Calculated properties

[rev-vdW-DF2] zinc-blende CuCl in F-43m, no. 216 (remark: not checked against measurements; has imaginary modes): harmonic formation enthalpy at 298 K relative to solid Cu and gaseous Cl2 at 1 bar = -0.491 eV per atom
[r²SCAN+rVV10//rev-vdW-DF2] Co2P in Pnma, no. 62 (remark: not checked against measurements): formation enthalpy at 298 K including harmonic vibrational contributions, with solid Co and black phosphorus as reference states = -0.429 eV per atom
[RPBE//rev-vdW-DF2] NiO2 in R-3m (remark: not checked against measurements): harmonic formation enthalpy at 298 K relative to solid Ni and gaseous O2 at 1 bar = -0.532 eV per atom
[RPBE//rev-vdW-DF2] delta-Al3Ni2 in P-3m1, no. 164: formation enthalpy at 298 K including harmonic vibrational contributions = -0.593 eV per atom
[optB88-vdW//rev-vdW-DF2] AlBr3 in P21/c, no. 14 (remark: not checked against measurements): harmonic formation enthalpy at 298 K relative to solid Al and gaseous Br2 at 1 bar = -1.406 eV per atom
[RPBE//rev-vdW-DF2] α-Zr5Si4: formation enthalpy at 298 K including harmonic vibrational contributions = -0.895 eV per atom
[RPBE//rev-vdW-DF2] Al12Mo in Im-3, no. 204: formation enthalpy at 298 K including harmonic vibrational contributions = -0.112 eV per atom
[RPBE//rev-vdW-DF2] ZrBr4 in P2/c, no. 13 (remark: not checked against measurements; has imaginary modes): harmonic formation enthalpy at 298 K relative to solid Zr and gaseous Br2 at 1 bar = -1.386 eV per atom
[optB88-vdW//rev-vdW-DF2] WAl5 in P6322: formation enthalpy at 298 K including harmonic vibrational contributions = -0.156 eV per atom
[rev-vdW-DF2] NbI4 in Cmc21, no. 36 (remark: not checked against measurements): harmonic formation enthalpy at 298 K relative to solid Nb and gaseous I2 at 1 bar = -0.779 eV per atom
[rev-vdW-DF2] Co2Si in Pnma (remark: a lower electronic state may exist): formation enthalpy at 298 K including harmonic vibrational contributions = -0.435 eV per atom
[RPBE//rev-vdW-DF2] Zn3N2 in Ia-3 (remark: not checked against measurements): harmonic formation enthalpy at 298 K relative to solid Zn and gaseous N2 at 1 bar = 0.237 eV per atom